According to optPBE-vdW, GaGe₃Mn₈ (#38) (remark: doubtful: it includes the strain energy of another functional's geometry) has an energy of mixing from Mn2Ge and Mn2Ga in the I4/mmm structure of 9.107 meV/atom. According to HSE06, GaGeMn₄ (#63) (remark: doubtful: it includes the strain energy of another functional's geometry) has an energy of mixing from Mn2Ge and Mn2Ga in the I4/mmm structure of -19.14 meV/atom.